First-principles data

We ran r²SCAN on HSE06 geometries on a H$_\text{i}$ center in sinoite (disilicon dinitride oxide) (charge 0, spin 1/2, about Cs symmetry, nucleus: O with 2 Si at 1.62 Å, 2.44 Å from the atom with the most spin) (remark: this charge is never the stable one) and found that its ¹⁷O quadrupolar coupling constant C$_Q$ is -5.16 MHz and its site spin magnetisation (Voronoi-cell integration) is 0.022 electrons. When Mo in solid solution in Ta$_4$N$_3$ (space group No. 139) (ordered alloy, μ at each rich limit fixed by the pure element or where vacancies form spontaneously, secondary phases not included) is calculated with RPBE on r²SCAN geometries (remark: not checked against measurements; this route is in doubt), the Ta-rich equilibrium activation enthalpy of interstitial diffusion, with its most stable site as the zero of energy is 9.59 eV and the N-rich equilibrium activation enthalpy of interstitial diffusion, with its most stable site as the zero of energy is 9.68 eV. When a free-standing (100) film of 8 cation layers cut from tetragonal (P42/nmc) ZrO2 (indexed on a 3.6 × 3.6 × 5.2 Å cell, with 1 NH3 taken up on each face per 37 Å² cell) is calculated with r²SCAN+rVV10 (remark: not checked against measurements; it may have no barrier to the lower form; sensitive to the arrangement of H; only metastable), the average bond length d of NH$_2$ with 1 cation neighbor on the higher-vacuum-level side is 2.04 angstrom, the mean net charge per NH$_2$ from Bader analysis (bound to 1 cation, higher-vacuum-level face) is -0.57 e, the mean d(M–O_3c) on the higher-E$_{vac}$ face is 2.10 angstrom, the average Bader charge of O bonded to 3 cations at the surface with the higher vacuum level is -1.32 e, the average bond length d of OH with 1 cation neighbor on the higher-vacuum-level side is 1.98 angstrom and the mean net charge per OH from Bader analysis (bound to 1 cation, higher-vacuum-level face) is -0.65 e. When interstitial H near the a-SiO$_2$/a-InGaZnO$_4$ interface (z = 1.9 Å into a-InGaZnO$_4$ (z = 0 at interface 2), nearest bonded atoms 1 O at q = +1 and 1 O at q = -1) is calculated with TASK (remark: one site in one model; one charge is only metastable; the glass itself may hold the carrier; the H stays a proton, with its electrons on the stack's own atoms; the same calculation in HSE06 missed its lab check), the Fermi level above the amorphous InGaZnO$_4$ VBM at which charge states +1 and 0 have equal formation energy is 3.43 eV. We ran RPBE//rev-vdW-DF2 on the reaction Ru(tmm)(CO)3(g) + 4 NH3(g) → Ru(s) + 4 HCN(g) + 3 CO(g) + 7 H2(g) (tmm: trimethylenemethane) (remark: this method missed its lab check, putting depositions too far uphill) and found that its E$_{elec}$(products) − E$_{elec}$(reactants) is 10.16 eV, its ΔG at 200 °C with each gas at 1 bar is 2.57 eV, its ΔG at 300 °C with each gas at 1 bar is 1.35 eV and its ΔG at 400 °C with each gas at 1 bar is 0.12 eV. When gaseous SnH(OMe2) (name: (dimethyl ether)hydridotin) is calculated with ωB97M-V//ωB97X-D3(BJ) (remark: not checked against measurements), the AEA (anion consists of loosely bound fragments) is 0.81 eV. We ran r²SCAN ΔSCF on B on Si's site next to Zn on Si's site in diamond cubic Si (space group Fd-3m) (charge -1, atom: Si with 1 Zn at 2.33 Å and 3 Si at 2.33 to 2.36 Å, 2.3 Å from the defect) (remark: such values missed their lab check; one k-point can split like atoms by about 0.3 eV; the frozen core may make Si's shifts 10 to 20% too large) and found that its Si 2p XPS chemical shift relative to the defect-free host is -0.95 eV, its initial-state Si 2p binding-energy shift with respect to the pristine crystal is -0.92 eV and its screening contribution to the Si 2p binding-energy shift with respect to the pristine crystal is -0.03 eV. We ran PBEsol on wurtzite AlN co-doped with Mg (16.7% of cation sites) and Ta (8.33% of cation sites) ((0001)-oriented film at 0% biaxial strain, single Al$_{36}$Mg$_8$Ta$_4$N$_{48}$ special quasirandom structure) (remark: not checked against measurements) and found that its piezoelectrically stiffened longitudinal sound velocity along the c axis is 8.60 km s⁻¹.